DFT results

Within r²SCAN+rVV10 shifted to the HSE06 gap, Mg$_{2}$LiKBr$_{6}$ [C2/c, no. 15] is found to have a n$_{b}$(589 nm) of 1.69, a 589 nm refractive index along an indicatrix axis inclined at 7° to a of 1.69 and an index of refraction at 589 nm almost perpendicular to the ab-plane of 1.70.